Simulation summary

According to r2SCAN+U, Pu3CrCs2O12 [#12] has an average volume per atom of 17.1 Å³/atom.
According to r2SCAN meta-GGA, Au2Ag7Pt2 [#12] has a mean ε2 over 800–2500 nm (interband only, no Drude term) of 39.